First-principles data

## [Ni(pz)2(TiF6)] (pz = pyrazine) with an applied strain of +0.5%
The DFT code (rVV10) results
free diameter at the neck: 3.27 Å
binding of CO2: 65.5 kJ/mol
binding of C2H2: 66.1 kJ/mol
binding of Xe: 46.8 kJ/mol